DFT results

1. ordered Sn$_{0.2}$Si$_{0.8}$C in P3m1, biaxially strained by +1.5% in the (0001) plane: vdW-DF-C09 hole mass (harmonic mean over directions) 0.576 m_e
2. gadolinium copper oxide (Gd$_{2}$CuO$_{4}$) in I4/mmm: r²SCAN+D3(BJ) largest spin moment on one atom 6.746 μB